First-principles data

1. Sc3AsP (space group Pmmn): DFT (r2SCAN) density of states at the Fermi level 0.54 per eV per atom
2. C9H21Cl2N3OPt (space group P-1): hybrid DFT (HSE06) calculated energy band gap 4.31 eV
3. cerium gold iodide CeAuI5 (space group C2/c): r2SCAN+rVV10 volume per atom 41.8 Å3/atom
4. FrMn2P6O18 (space group C2/m): r2SCAN+U density of states at the Fermi level 0.099 per eV per atom
5. LaNi6In6 (space group Immm): DFT (r2SCAN) calculated energy band gap 0.00 eV
6. La2Pd3AuZn4 (space group P-4m2): DFT (r2SCAN) incompressibility 96 GPa
7. RbY(SeO4)2 (space group P-3): DFT (r2SCAN) principal EFG component V_zz at the Se site -6.73 ×10²¹ V/m², EFG asymmetry parameter η at the Se site 0.00
8. CaYZnIn (space group P4mm): DFT (r2SCAN) mean interband ε″ (800–2500 nm) 22